Simulation summary

Task: estimate the PBEsol on HSE06 geometries result for Sn on Hf's site next to W on Hf's site in monoclinic HfO2 [P21/c] (charge +1, spin 1/2, about C1 symmetry, nucleus: Hf with 7 O at 2.03 to 2.23 Å, 3.43 Å from the atom with the most spin) (remark: hardly checked against measurements for such a metal; the isotropic part lacks core polarization).
Answer: A_iso(¹⁷⁷Hf) 29.3 MHz and ¹⁷⁷Hf anisotropic hyperfine parameter b (A∥ = a + 2b) 1.08 MHz